| formula | method | result |
|---|---|---|
| metathesis reaction Pt(CH2CHCH2)2 + GeH4 → PtH(CH2CHCH2) + GeH3CH2CHCH2 in the gas phase | ωB97X-D3(BJ) | relative entropy ΔS of the singlet TS in step 1 of 2 at 298 K and 1 bar (separated reactants as zero) -139.8 J/(mol K); ΔZPVE (TS minus isolated reactants, singlet PES, step 1 of 2) 4.9 kJ mol⁻¹ |
| gas-phase ligand exchange Ta((CH3)3CN)(N(CH3)2)3 + SiH2I2 → Ta((CH3)3CN)(N(CH3)2)2I + SiH2IN(CH3)2 | ωB97X-D3(BJ) | relative entropy ΔS of the singlet TS in step 2 of 2 at 298 K and 1 bar (separated reactants as zero) -222.3 J/(mol K); ΔZPVE (TS minus isolated reactants, singlet PES, step 2 of 2) 11.8 kJ mol⁻¹ |